{"compound": "CdAs2 (cadmium diarsenide)", "space_group": "No. 98", "method": "DFT-HSE06", "energy given off on taking up O2 [eV per molecule]": 4.09, "mass that the first step takes up as O2 [%]": 24.4}
{"compound": "MgInO2", "space_group": "Pnnm", "system": "species: O2", "method": "DFT-r2SCAN", "energy given off on taking up O2 [eV per molecule]": 6.13, "mass that the first step takes up as O2 [%]": 4.7}
{"compound": "TlIn5S8", "space_group": "No. 12", "method": "DFT-r2SCAN", "energy given off on taking up O2 [eV per molecule]": 4.01, "mass that the first step takes up as O2 [%]": 12.4}
{"compound": "Rb2ZnSb2Te5", "space_group": "Pnma", "method": "HSEsol", "energy given off on taking up O2 [eV per molecule]": 4.12}